First-principles data

crystal; system; theory; remark; result
amorphous multicomponent oxide with In, Ga and Zn cations in a mole ratio of 2:3:1; "O atom (bonded to 3 In and 1 Ga; 2.55 Å from the defect) at an O vacancy holding one H (charge +1; as H on metal; the missing O was bonded to 3 In and 1 Ga; nearest metals In at 2.3 Å, In at 2.4 Å, Ga at 2.4 Å, In at 2.5 Å and Ga at 2.8 Å)"; HSE06 on r2SCAN geometries; "such values missed their lab check; a learned potential made the glass"; quadrupole coupling C_Q of ¹⁷O 2.91 MHz
amorphous multicomponent oxide with In, Ga and Zn cations in a mole ratio of 2:1:3; "O atom (bonded to 4 Zn; 2.98 Å from the defect) at an O vacancy holding one H (charge +1; as H on metal; the missing O was bonded to 1 Ga and 3 Zn; nearest metals Zn at 1.8 Å, Zn at 2.0 Å, Zn at 2.3 Å, Ga at 2.9 Å and Zn at 3.4 Å)"; r2SCAN; "such values missed their lab check; a learned potential made the glass"; "quadrupole coupling C_Q of ¹⁷O 3.45 MHz; field-gradient asymmetry η 0.41"
amorphous multicomponent oxide with In, Ga and Zn cations in a mole ratio of 1:3:2; "O atom (bonded to 2 Ga and 2 Zn; 3.11 Å from the defect) at an O vacancy (charge 0; the missing O was bonded to 2 Ga and 1 Zn; nearest metals Ga at 1.5 Å, Ga at 1.6 Å, Zn at 1.9 Å, Ga at 3.5 Å and Zn at 3.5 Å)"; LAK on r2SCAN geometries; "such values missed their lab check; a learned potential made the glass"; quadrupole coupling C_Q of ¹⁷O 2.91 MHz
amorphous In-Ga-Zn oxide (In:Ga:Zn = 1:4:1); O atom (bonded to 1 In, 1 Ga and 1 Zn at 1.82 to 2.12 Å), defect-free, quenched sample 8; r2SCAN; "such values missed their lab check; a learned potential made the glass"; "quadrupole coupling C_Q of ¹⁷O 5.22 MHz; field-gradient asymmetry η 0.41"
amorphous In-Ga-Zn oxide (In:Ga:Zn = 2:1:2); O atom (bonded to 3 In and 1 Zn at 1.98 to 2.24 Å), defect-free, quenched sample 6; HSE06 on r2SCAN geometries; "such values missed their lab check; a learned potential made the glass"; quadrupole coupling C_Q of ¹⁷O 1.46 MHz
amorphous multicomponent oxide with In, Ga and Zn cations in a mole ratio of 10:1:1; "O atom (bonded to 3 In; 2.89 Å from the defect) at interstitial H (charge -1; as H on metal; nearest metals In at 1.8 Å, In at 2.6 Å, In at 2.9 Å, In at 3.0 Å and In at 3.1 Å)"; LAK on r2SCAN geometries; "such values missed their lab check; a learned potential made the glass; the structure isn't a minimum in HSE06; usually not the lowest form at this charge; the sign means little, as η is near 1"; quadrupole coupling C_Q of ¹⁷O -5.09 MHz
amorphous In-Ga-Zn oxide (In:Ga:Zn = 1:1:2); "O atom (bonded to 1 Ga and 3 Zn; 2.78 Å from the defect) at interstitial H (charge -1; as H on metal; nearest metals Zn at 1.8 Å, Zn at 1.8 Å, Zn at 2.5 Å, Zn at 2.7 Å and In at 3.0 Å)"; HSE06 on r2SCAN geometries; "such values missed their lab check; a learned potential made the glass; usually not the lowest form at this charge"; quadrupole coupling C_Q of ¹⁷O -2.86 MHz
amorphous InGaZnO4 (cooled at 270 K/ps); "O atom (bonded to 1 In, 1 Ga and 2 Zn; 3.42 Å from the defect) at interstitial H (charge +1; as a hydroxyl; nearest metals Zn at 2.3 Å, Zn at 2.5 Å, Ga at 2.7 Å, Ga at 3.0 Å and In at 3.0 Å)"; LAK on r2SCAN geometries; "such values missed their lab check; a learned potential made the glass"; quadrupole coupling C_Q of ¹⁷O 3.35 MHz